formula & case & theory & remark & result \\
\hline
polar orthorhombic (Pca21) Hf0.5Zr0.5O2 with Mg on 3.12% of the cation sites and compensating vacancies on 1.56% of the O sites & clamped to the polar phase's (111) plane at -3% biaxial strain, in its own lowest orientation, one quasi-random Zr16Hf15MgO63 cell & r2SCAN+rVV10 & - & effective coordination number (ECN) of Mg 5.5; mean bond length at Mg sites 2.067 Å; effective coordination number (ECN) of Hf 6.7; mean bond length at Hf sites 2.106 Å; effective coordination number (ECN) of Zr 6.7; mean bond length at Zr sites 2.122 Å \\
cell of 16 MgO formula units in the NaCl structure with 2 Be substituting for Mg & one quasi-random cell, (001) film at -2% biaxial strain, space group P1 & r2SCAN+rVV10 & not checked against measurements & ECN of Mg 5.9; largest magnesium shift from the ideal position 0.11 Å; largest oxygen shift from the ideal position 0.18 Å \\
polar orthorhombic (Pca21) ZrO2 with Mg on 3.12% of the cation sites and compensating vacancies on 1.56% of the O sites & clamped to the polar phase's (111) plane at 0% biaxial strain, in its own lowest orientation, one quasi-random Zr31MgO63 cell & r2SCAN+rVV10 & - & effective coordination number (ECN) of Mg 5.5; mean bond length at Mg sites 2.106 Å; effective coordination number (ECN) of Zr 6.7; mean bond length at Zr sites 2.143 Å; effective coordination number (ECN) of O 3.4; mean bond length at O sites 2.142 Å \\
antipolar orthorhombic (Pbca) HfO2 with Mg on 3.12% of the cation sites and compensating vacancies on 1.56% of the O sites & clamped to the polar phase's (001) plane at -3% biaxial strain, in its own lowest orientation, one quasi-random Hf31MgO63 cell & r2SCAN+rVV10 & - & effective coordination number (ECN) of Mg 5.8; mean bond length at Mg sites 2.118 Å; effective coordination number (ECN) of Hf 6.7; mean bond length at Hf sites 2.122 Å; effective coordination number (ECN) of O 3.4; mean bond length at O sites 2.120 Å \\
cell of 16 MgO formula units in the NaCl structure with 4 Be substituting for Mg & one quasi-random cell, (001) film clamped to the lattice of VN, space group P1 & r2SCAN+rVV10 & not checked against measurements & ECN of Mg 5.8; largest magnesium shift from the ideal position 0.24 Å; largest oxygen shift from the ideal position 0.29 Å \\
w-ZnO:Mg with Mg at 66.7% of cation sites & (0001) film at -1% biaxial strain, one quasi-random Mg32Zn16O48 cell & r2SCAN+rVV10 & - & effective coordination number (ECN) of Mg 4.0; mean bond length at Mg sites 1.958 Å; effective coordination number (ECN) of Zn 4.0; mean bond length at Zn sites 1.970 Å; effective coordination number (ECN) of O 4.0; mean bond length at O sites 1.962 Å \\
t-HfO2:Mg (P42/nmc) with 6.25% Mg on the cation sublattice and 3.12% charge-compensating V_O on the O sublattice & clamped to the polar phase's (111) plane at 0% biaxial strain, in its own lowest orientation, one quasi-random Hf30Mg2O62 cell & r2SCAN+rVV10 & the tetragonal cell is distorted, and is tetragonal only on average & effective coordination number (ECN) of Mg 5.1; mean bond length at Mg sites 2.048 Å; effective coordination number (ECN) of Hf 6.7; mean bond length at Hf sites 2.135 Å; effective coordination number (ECN) of O 3.4; mean bond length at O sites 2.133 Å \\
HfO2 in the orthorhombic Pbcn structure with 6.25% Mg on the cation sublattice and 3.12% charge-compensating vacancies on the O sublattice & stress-free, one quasi-random Hf30Mg2O62 cell & r2SCAN+rVV10 & - & effective coordination number (ECN) of Mg 4.9; mean bond length at Mg sites 2.036 Å; effective coordination number (ECN) of Hf 5.7; mean bond length at Hf sites 2.076 Å; effective coordination number (ECN) of O 2.9; mean bond length at O sites 2.076 Å \\